Calculations on Co3 Fe1 Zn4 (P4/mmm) (+3% biaxial strain in the (001) plane, other dimensions held) with r2SCAN meta-GGA yield a net moment of 0.88 μB/atom.

Calculations on Ca1 Cu1 (P6₃/mmc) with optPBE-vdW (remark: doubtful) yield a density of states within about 0.2 eV of the Fermi level of 0.540 states/eV per atom.

With CAM-B3LYP, we obtain for O8 Pb1 Sn3 (Pm) (+1% biaxial strain in the (001) plane) a calculated band gap of 4.60 eV.

With G0W0+BSE, we obtain for Ca2 F7 K3 (I4/mmm) a binding energy of the lowest direct exciton of 1.861 eV, an energy of the lowest bright exciton of 8.514 eV, an onset of strong absorption (10 per μm) of 8.334 eV, a reflectance at 589 nm of 2.776 %, a refractive index at 589 nm of 1.400 and a refractive index at 193 nm of 1.493.

With DFT (PBEsol), we obtain for Co2 Fe1 Pt1 (P4/mmm) a net moment of 1.59 μB/atom.

With rVV10, we obtain for Pd3 Sc1 (Pm3̄m) (on the lattice of CmPd3) a calculated band gap of 0.00 eV.

Calculations on rock-salt CdO (+2% biaxial strain in the (001) plane, other dimensions held) with DFT-LDA yield a density of states within about 0.2 eV of the Fermi level of 0.227 states/eV per atom, a mean Fermi velocity of 2.296 10⁵ m/s, an energy relative to the unstrained cell of 10.48 meV/atom and a mean in-plane stress, positive in tension of 6.186 GPa.

Calculations on Cs1 S2 Sc1 (P6₃/mmc) (at 1.5 GPa) with HSE06 hybrid DFT yield a lattice constant a of 3.839 Å, a lattice constant c of 15.71 Å, a density of 4.008 g/cm³, a mean distance to the nearest neighbour of 2.802 Å, a shortest distance from Cs to its first shell of neighbours of 3.378 Å and a longest distance from Cs to its first shell of neighbours of 3.378 Å.